Within r²SCAN+rVV10, the (114) surface of AgCu2SbTe4 (space group I-42m) is found to have a surface energy of 0.5 J/m². Within r2SCAN, the (010) surface of V32N3 (space group P2/m) is found to have a surface energy of 2.9 J/m². Within r2SCAN, the (0001) surface plane of hexagonal Tl₅Ho₄ (space group No. 193) (remark: perhaps lowered by a distortion) is found to have a surface energy of 0.9 J/m². The (4-1-32) surface of Ba12CaAu7 (space group R-3) was studied in r2SCAN, where its surface energy equals 0.4 J/m². The (101̄0) surface plane of hexagonal AlCdLa₃S₇ (space group No. 173) was studied in r2SCAN, where its surface energy equals 0.7 J/m². Within r²SCAN+rVV10, the (121) surface plane of orthorhombic K₃SeI (space group No. 62) is found to have a surface energy of 0.3 J/m². The (110) surface plane of tetragonal Si₂BAs (space group No. 122) was studied in r2SCAN, where its surface energy equals 1.7 J/m². The (10-10) surface of Pt3Te2 (space group R32) was studied in r2SCAN, where its surface energy equals 0.7 J/m². Within r2SCAN, the (311̄) surface plane of monoclinic TaZrC (space group No. 12) is found to have a surface energy of 2.2 J/m². Within r2SCAN, the (110) surface plane of orthorhombic CaSr₁₁Ba₂₄O₃₆ (space group No. 25) is found to have a surface energy of 0.4 J/m². The (001) surface plane of tetragonal Ta₂K₃O₇ (space group No. 139) was studied in r2SCAN, where its surface energy equals 0.2 J/m². Within r²SCAN+rVV10, the (102) surface plane of tetragonal NaMg₄As₃O₁₂ (space group No. 122) is found to have a surface energy of 1.5 J/m². Within PBEsol, the (101) surface plane of orthorhombic W₂Si (space group No. 70) is found to have a surface energy of 2.7 J/m². The (105) surface plane of tetragonal Tl₃Sr₅ (space group No. 140) was studied in r²SCAN+rVV10, where its surface energy equals 0.6 J/m². Within r2SCAN, the (041) surface plane of orthorhombic Pd₅MnMg₂ (space group No. 55) is found to have a surface energy of 1.4 J/m². The (311̄) surface plane of monoclinic GaCo₄Y₄ (space group No. 12) was studied in r2SCAN, where its surface energy equals 1.3 J/m².